DFT results

At the hybrid DFT (HSE06) level, Co₂GaGe in Fm3̄m shows a net moment of 0.46 μB/atom. According to DFT (PBEsol), Co2Al2SiGe in P4mm (1 + 1 superlattice) (remark: doubtful) has a net moment of 0.00 μB/atom. At the DFT (PBEsol) level, TiNbCu4Al2 in P4/mmm (2 + 2 superlattice) shows a net moment of 0.07 μB/atom. According to DFT (r2SCAN), Ta5VPdAu in Pmm2 (1 + 1 superlattice) has a net moment of 0.20 μB/atom. According to DFT (r2SCAN), CoNiCuAl₃ in Pmma (superlattice with 2/2 periodicity) has a net moment of 0.09 μB/atom. According to DFT (PBEsol), TaNbFe₄Pt₂ in P4/mmm (superlattice with 1/1 periodicity) has a net moment of 0.68 μB/atom. At the LDA (VWN) level, Ti₂AgAu in Pmm2 (superlattice with 1/1 periodicity) (remark: doubtful: the result may owe much to the strain of another method's geometry) shows a net moment of 0.25 μB/atom. At the SOGGA level, PtRhCo8 in P4/m (1 + 1 superlattice) shows a net moment of 1.45 μB/atom. According to DFT (PBEsol), Sr2Ca2NiCo3 in Pmm2 (1 + 1 superlattice) has a net moment of 0.31 μB/atom. At the DFT (r2SCAN) level, TiCoNiAl₂ in Pc (superlattice with 2/2 periodicity) shows a net moment of 0.22 μB/atom. At the DFT (r2SCAN) level, Ta₂Nb₂Mn₃Fe in Pmm2 (superlattice with 2/2 periodicity) shows a net moment of 0.13 μB/atom. At the MN15-L level, Na₂TiCrSe₄ in P2/m shows a net moment of 0.50 μB/atom.